First-principles data

Within r²SCAN+rVV10//rev-vdW-DF2, Pt(CH2CHCH2)2 on the Si-terminated PtSi(011) surface (axes b < a < c) with a precoverage of 17.7 Pt per nm² (periodic surface cell of 1.58 square nanometres) (remark: the same calculation in rev-vdW-DF2 missed its lab check on clean surfaces; the surface itself rearranges; it binds differently on the clean surface) is found to have an adsorption energy relative to that on the clean surface (positive = destabilized) of 0.80 eV. Within harmonic transition-state theory on optB88-vdW//rev-vdW-DF2, the reaction Ru(acac)3* → Ru(CH3C(O)CHC(CH2)O)(acac)2* + H* on Ru(0001) precovered with 13.2 Al per nm² (1.59 nm² cell, acac: acetylacetonate) (remark: the same calculation in rev-vdW-DF2 missed its lab check on clean surfaces' barriers; the surface itself rearranges; the search may have missed a lower arrangement of the layer; may be too fast, as any rise to the separated fragments isn't counted) is found to have a decadic logarithm of the forward rate coefficient in s⁻¹ at 200 °C of 6.4, a decadic logarithm of the forward rate coefficient in s⁻¹ at 300 °C of 7.5, a decadic logarithm of the forward rate coefficient in s⁻¹ at 400 °C of 8.3 and a log10 of the probability of reaction per surface impingement from the gas at 300 °C of 0.0. Within r2SCAN meta-GGA, an O atom (bonded to 3 In and 1 Zn; 3.80 Å from the defect) at interstitial H (charge -1; as a hydroxyl; nearest metals In at 2.7 Å, In at 2.8 Å, Zn at 2.9 Å, In at 3.2 Å and In at 3.3 Å) in In-Ga-Zn oxide (amorphous, 10:1:1 metal atomic ratio) (remark: not checked against measurements; a learned potential made the glass; it may ionize in a larger cell; metals trap two of the electrons, and in HSE06 such forms are almost never as stable as charge +1; without the cell's charged background, about 0.2 eV higher per unit of positive charge; with the core hole its sign may differ) is found to have an O 1s binding energy shift without final-state effects, relative to the O average in the defect-free film of 0.19 eV and a defect-induced initial-state shift in the O 1s binding energy of the same atom of -0.11 eV. Within transition-state theory on RPBE with r²SCAN+rVV10's prefactor, Y_1 on Au(100) (remark: the same calculation in r2SCAN+rVV10 missed its lab check on barriers; the adatom is metastable, as it's lower once it enters or rearranges the surface) is found to have a hopping rate per path in the easiest direction at 25 °C of 5.1 s⁻¹, a hopping rate per path in the easiest direction at 100 °C of 1200 s⁻¹, a hopping rate per path in the easiest direction at 250 °C of 560000 s⁻¹ and a hopping rate per path in the easiest direction at 400 °C of 1.7e+07 s⁻¹. An O atom (neighbours In at 2.04 Å (which has 5 O), Zn at 2.06 Å (5 O), Zn at 2.12 Å (4 O), In at 2.13 Å (5 O)) in a-InZnO (In:Zn = 1:2) (defect-free, melt-quenched sample 2, broadened by 1 eV, energy scale aligned to the experimental peak of ZnO) was studied in r²SCAN with a full core hole (remark: not checked against measurements; a learned potential made the glass), where its O K-edge absorption cross section at the 1st of 5 peaks equals 0.90 Mb, its σ_abs at O K-edge peak 2 of 5 equals 0.96 Mb, its maximum cross-section of the 3rd of 5 peaks in the O K-edge absorption spectrum equals 0.87 Mb, its O K-edge NEXAFS peak height (absolute cross section, 4th of 5 peaks) equals 0.46 Mb and its O K-edge NEXAFS peak height (absolute cross section, 5th of 5 peaks) equals 0.40 Mb. interstitial H near the interface of Si3N4 on Si(111) (2.4 Å into the Si from interface 2, bonded to 1 Si at charge +1, bonded to 1 Si at charge -1) was studied in TASK (remark: one site in one model; the same calculation in HSE06 missed its lab check), where its effective Hubbard correlation energy U of the defect at charge 0 equals -0.52 eV. F on O's site in amorphous In-Ga oxide (In:Ga = 1:1) (mean over sites) was studied in DD-PBE0 (remark: a learned potential made the glass; not checked against measurements; a lower hop is often missed; one hop doesn't show how mobile it is), where its minimum single-hop activation energy for F migration, q = +1 equals 1.26 eV. Sn at the coincidence heterointerface of Rh(111) on Si-terminated 3C-SiC(111) (1 solute per 0.75 nm², 4:3 surface unit cell match, twist angle 30°, SiC strain 0.7% and 0.7%) was studied in DFT (PBEsol) (remark: the same calculation in r2SCAN missed its lab check; an idealized interface, with no sites tried inside the SiC; the conductor would break within itself first; includes a transfer of charge that parted faces wouldn't have), where its solute-induced change in the work of separation per solute atom in the Rice-Wang model, solute on the SiC side after fracture (negative = embrittling) equals -0.91 eV.